Q: What does transition-state theory on ωB97M-V//r2SCAN+rVV10 give for the reaction [C4H7O2]* + Ru(tmm)(CO)3 → [C4H7O2]Ru(tmm)(CO)2* + CO (Ru(tmm)(CO)3 = tricarbonyl(trimethylenemethane)ruthenium) at a full inhibitor layer of butanoic acid (bound by nPrCOOH + OH* → C4H7O2* + H2O; 3.4 per nm²) on a-SiO2 slab with 4.1 surface OH per nm² (1.45 nm² periodic slab, gas held at 10 Pa) (remark: not checked against measurements; an unconfirmed saddle; one patch of a glass that a learned potential made; the slab has a lower form; with estimated vibrations)?
A: The log10 of the net rate per site in s⁻¹ at 150 °C, for this reaction in the absence of competing ones is -15.2, the log10 of the net rate per site in s⁻¹ at 250 °C, for this reaction in the absence of competing ones is -12.6 and the log10 of the net rate per site in s⁻¹ at 350 °C, for this reaction in the absence of competing ones is -10.9.